Computed values

1. zero-bias MIM junction of FE Hf₀.₅Zr₀.₅O₂(001) (Pca2_1) with W(110) on both sides, 8 cation planes thick, ordered alloy, bcc W strained to fit the film, abrupt single-domain model, polarization counted from cubic fluorite, with Pt in place of the metal of the electrode's first plane at its top interface, polarized toward the top interface, at the interface that the polarization points toward: r²SCAN+rVV10 (remark: not checked against measurements; an electrode reconstructed; the film reconstructed here) areal density of O(film)–Pt(electrode) contacts 5.0 per nm², shortest distance from a film oxygen atom to an electrode platinum atom 2.20 Å, average contact length d_avg from oxygen in the film to platinum in the electrode 2.25 Å, areal density of Hf(film)–Pt(electrode) contacts 12.6 per nm², shortest distance from a film hafnium atom to an electrode platinum atom 2.71 Å, average contact length d_avg from hafnium in the film to platinum in the electrode 3.23 Å